Calculated properties

GGA-PBE predicts that AlBGaN3 (P3m1) (at 4.5 GPa) has a lattice parameter along the a axis of 2.970 Å, a unit-cell edge length c of 14.59 Å, a crystal density of 4.455 g cm⁻³, a mean nearest-neighbour distance of 1.732 Å, a shortest N–neighbor distance in the first coordination shell of 1.510 Å and a first-shell N bond distance (max.) of 1.948 Å. PBE+U gives NaLa4NiO8 (Cmmm) a lattice parameter along the a axis of 5.511 Å, a unit-cell parameter b of 12.74 Å and a unit-cell edge length c of 5.531 Å. GGA-PBEsol gives Co3Ni3S4Sn4 (Cm) (-1.6% biaxial strain in the (001) plane) a lattice parameter along the a axis of 9.068 Å, a unit-cell parameter b of 5.238 Å, a unit-cell edge length c of 9.385 Å, a crystal density of 7.530 g cm⁻³, a mean nearest-neighbour distance of 2.276 Å and a shortest Ni–neighbor distance in the first coordination shell of 2.135 Å. GGA-PBEsol predicts that η-MgZn2 (P63/mmc) has a lattice parameter along the a axis of 5.130 Å, a unit-cell edge length c of 8.316 Å, a crystal density of 5.434 g cm⁻³ and a mean nearest-neighbour distance of 2.679 Å. In the lab, it shows a = 5.21, c = 8.54 Å (MgZn2 type (C14)). In the lab, MgZn2 (η', distorted Ni2In (B8_2) type, P21/m) shows a density of 4.34 g/cm³ (density from lattice constants, precipitate in Al-Zn-Mg alloy, electron diffraction).